Computed values

cubic palladium silicide (PdSi) (P213); DFT-PBE; formation energy: -0.4 eV per atom [measured: PdSi (Pnma): formation enthalpy -57.8 kJ/mol]
rhombohedral In3GaSbP3 (R3m); WC; formation energy: -0.2 eV per atom
orthorhombic hafnium zirconium vanadium nitride (Hf2ZrVN4) (Cmmm); MACE-MPA-0 (machine-learned potential); formation energy: -1.6 eV per atom
monoclinic GaNbS2Se2 (Pm), ultrathin sheet, 1L nanosheet; SevenNet-l3i5+D3(BJ) (machine-learned potential); formation energy: -0.6 eV per atom
HfZrO4 (Pmmn); BLYP (remark: doubtful: it includes the strain energy of another functional's geometry); formation energy: -3.6 eV per atom
tetragonal cobalt nickel silicide (Co2NiSi6) (I4/mmm); r2SCAN+rVV10 (remark: doubtful: it includes the strain energy of another functional's geometry); formation energy: -0.4 eV per atom
tetragonal In4AlP4Sb (I-4); PET-OMAD-S (machine-learned potential); formation energy: -0.2 eV per atom
trigonal indium scandium aluminum nitride (In4ScAlN6) (P3m1); PBE+rVV10L (remark: doubtful: it includes the strain energy of another functional's geometry); formation energy: -0.4 eV per atom
ZrPtS2Se2 (Pm); DFT (LDA) (remark: doubtful: it includes the strain energy of another functional's geometry); formation energy: -0.9 eV per atom
monoclinic Ge4O2SeTe (Pm); rVV10; formation energy: -0.6 eV per atom
ZrTi3SO7 (Cm); DFT (r2SCAN) (remark: doubtful: it includes the strain energy of another functional's geometry); formation energy: -3.1 eV per atom
1T-TiSSe; DFT (r2SCAN) (remark: doubtful: it includes the strain energy of another functional's geometry); formation energy: -1.4 eV per atom
monoclinic sodium tantalum niobium oxide (Na2TaNbO6) (C2); optB88-vdW; formation energy: -2.8 eV per atom
NiPd3Pt2Si3 (Amm2); DFT-PBE; formation energy: -0.7 eV per atom
tetragonal chromium iron ruthenium nitride (Cr4Fe3RuN2) (I4/mmm); DFT-PBE (remark: doubtful: it includes the strain energy of another functional's geometry); formation energy: -0.1 eV per atom
2H-NbS2 (P63/mmc); DFT (LDA) (remark: doubtful: it includes the strain energy of another functional's geometry); formation energy: -1.2 eV per atom [measured: NbS2 (phase not stated): formation enthalpy -356 kJ/mol, or -1.23 eV/atom (298.15 K)]
Sb4SeS2Te3 (P1); DFT (LDA) (remark: doubtful: it includes the strain energy of another functional's geometry); formation energy: -0.1 eV per atom
monoclinic aluminum gallium nitride (Al5GaN6) (C2/m); PW91 (remark: doubtful: it includes the strain energy of another functional's geometry); formation energy: -1.0 eV per atom
orthorhombic NiCu5 intermetallic (Cmmm); MACE-MPA-0 (machine-learned potential); formation energy: 0.0 eV per atom
Zr3TiO8 (I-42m); DFT-PBE (remark: doubtful: it includes the strain energy of another functional's geometry); formation energy: -3.3 eV per atom
rhombohedral Mg8As4BrCl3 (R-3m); DFT (r2SCAN) (remark: doubtful: it includes the strain energy of another functional's geometry); formation energy: -1.1 eV per atom
Pt2Cu2Te3S (I4/mmm); DFT-PBE (remark: doubtful: it includes the strain energy of another functional's geometry); formation energy: 0.0 eV per atom
tetragonal niobium tungsten chromium nitride (NbWCr2N2) (P4/nmm); DFT (r2SCAN) (remark: doubtful: it includes the strain energy of another functional's geometry); formation energy: -0.5 eV per atom
Ir2NiSi6 (I4/mmm); DFT-PBEsol; formation energy: -0.5 eV per atom